wurtzite aluminum nitride, (B<sub>Al</sub>–Va<sub>Al</sub>) defect complex, charge -1, spin 1, about C1 symmetry, nucleus: N with 1 B at 1.59 Å and 2 Al at 1.94 to 1.95 Å, with the most spin
functional: PBEsol on HSE06 geometries
isotropic part of the nitrogen-14 hyperfine tensor: 10.3 MHz
dipolar hyperfine coupling T of ¹⁴N (A∥ = A<sub>iso</sub> + 2T): 16.0 MHz
¹⁴N NQCC: 3.62 MHz
N↑ − N↓ in the atom's Voronoi cell: 0.687 electrons

wurtzite gallium nitride (space group P6<sub>3</sub>mc, no. 186), (Sc<sub>Ga</sub>–N<sub>i</sub>) defect complex, charge +2, spin 1/2, about Cs symmetry, nucleus: N with 1 N at 1.18 Å, 1 Ga at 2.04 Å and 1 Sc at 2.37 Å, part of the defect and with the most spin, mean of 2 alike
functional: DD-PBE0 on HSE06 geometries
isotropic part of the nitrogen-14 hyperfine tensor: 10.8 MHz
dipolar hyperfine coupling T of ¹⁴N (A∥ = A<sub>iso</sub> + 2T): 21.2 MHz
¹⁴N NQCC: 4.74 MHz
N↑ − N↓ in the atom's Voronoi cell: 0.373 electrons

hexagonal boron nitride, (Mg<sub>B</sub>–N<sub>B</sub>) defect complex, at the measured lattice, charge +2, spin 1/2, about C1 symmetry, nucleus: N with 2 B at 1.43 Å and 1 Mg at 1.97 Å, with the most spin
functional: PBEsol on HSE06 geometries
isotropic part of the nitrogen-14 hyperfine tensor: 25.9 MHz
dipolar hyperfine coupling T of ¹⁴N (A∥ = A<sub>iso</sub> + 2T): 25.2 MHz
¹⁴N NQCC: 2.86 MHz
N↑ − N↓ in the atom's Voronoi cell: 0.499 electrons